[HSE] C16H16ClNO4 (Cc): theoretical bandgap energy = 3.97 eV
[r²SCAN+U+rVV10] MnTiF6·6H2O (R-3): theoretical bandgap energy = 2.01 eV
[HSE] Tl2TeSe4 (C2/m): theoretical bandgap energy = 0.80 eV
[HSE] Ra2CrPuO6 (Fm-3m): theoretical bandgap energy = 2.46 eV